{"formula": "Pt", "sg": "Fm-3m", "case": "+1% uniaxial strain along [001]", "xc": "PET-OMat-S (machine-learned potential)", "E_strain [meV per atom]": 0.441, "applied uniaxial stress (σ > 0 for tension) [GPa]": 0.902}
{"formula": "ordered HgS0.5Te0.5", "sg": "P-4m2", "case": "+2% biaxial strain in the (001) plane", "xc": "DFT (PBEsol)", "E_strain [meV per atom]": 2.946, "mean in-plane normal stress in the tension-positive convention [GPa]": 0.786}
{"formula": "La2GeMoO8", "sg": "I-4", "case": "+1.6% biaxial strain in the (001) plane", "xc": "DFT (PBEsol)", "E_strain [meV per atom]": 4.741, "mean in-plane normal stress in the tension-positive convention [GPa]": 3.497}
{"formula": "Na3TeF", "sg": "Pm-3m", "case": "-1.6% biaxial strain in the (001) plane", "xc": "r2SCAN+D3(BJ)", "E_strain [meV per atom]": 2.963, "mean in-plane normal stress in the tension-positive convention [GPa]": -1.429}
{"formula": "GaAlN2", "sg": "P3m1", "case": "-2.4% biaxial strain in the (10-10) plane", "xc": "DFT (PBEsol)", "E_strain [meV per atom]": 16.57, "mean in-plane normal stress in the tension-positive convention [GPa]": -9.914}
{"formula": "CsPb2F5", "sg": "I4/mmm", "case": "+0.8% uniaxial strain along [100]", "xc": "PET-MAD-S 1.6+D3(BJ) (machine-learned potential)", "E_strain [meV per atom]": 0.249, "applied uniaxial stress (σ > 0 for tension) [GPa]": 0.543}
{"formula": "ordered AlP0.75As0.25", "sg": "P-4m2", "case": "+0.8% uniaxial strain along [100]", "xc": "GFN1-xTB (tight binding)", "E_strain [meV per atom]": 0.408, "applied uniaxial stress (σ > 0 for tension) [GPa]": 0.748}
{"formula": "BaCO3", "sg": "R3m", "case": "-1% biaxial strain in the (0001) plane", "xc": "WC", "E_strain [meV per atom]": 0.935, "mean in-plane normal stress in the tension-positive convention [GPa]": -1.029}
{"formula": "ScAlPAs", "sg": "R3m", "case": "-1% biaxial strain in the (11-20) plane", "xc": "DFT-LDA", "E_strain [meV per atom]": 1.573, "mean in-plane normal stress in the tension-positive convention [GPa]": -1.057}
{"formula": "Ta5Rh", "sg": "P4/mmm", "case": "+1% biaxial strain in the (001) plane", "xc": "PET-OMat-S (machine-learned potential)", "E_strain [meV per atom]": 2.750, "mean in-plane normal stress in the tension-positive convention [GPa]": 2.537}
{"formula": "ordered CaAuAs0.5P0.5", "sg": "P3m1", "case": "+3.6% shear strain between [0001] and [11-20]", "xc": "CAM-B3LYP", "E_strain [meV per atom]": 2.295, "shearing stress [GPa]": 0.917}
{"formula": "NaTl3Br4", "sg": "Cmmm", "case": "+3% uniaxial strain along [010], other dimensions held", "xc": "DFT (PBEsol)", "E_strain [meV per atom]": 3.799, "applied uniaxial stress (σ > 0 for tension) [GPa]": 1.130}
{"formula": "Ca2ZnNi2", "sg": "Immm", "case": "+1.6% biaxial strain in the (100) plane, other dimensions held", "xc": "SevenNet-l3i5 (machine-learned potential)", "E_strain [meV per atom]": 3.716, "mean in-plane normal stress in the tension-positive convention [GPa]": 1.830}
{"formula": "YLuV2Se8", "sg": "I-4", "case": "+1.5% biaxial strain in the (001) plane, other dimensions held", "xc": "DFT (PBEsol)", "E_strain [meV per atom]": 5.016, "mean in-plane normal stress in the tension-positive convention [GPa]": 2.175}
{"formula": "cubic ZnTe", "case": "+1.5% shear strain between [001] and [110]", "xc": "r2SCAN+D3(BJ)-ATM", "E_strain [meV per atom]": 0.678, "shearing stress [GPa]": 0.514}
{"formula": "rock-salt AgCl", "sg": "Fm-3m", "case": "+1.6% uniaxial strain along [111]", "xc": "PET-OMAD-S (machine-learned potential)", "E_strain [meV per atom]": 0.209, "applied uniaxial stress (σ > 0 for tension) [GPa]": 0.220}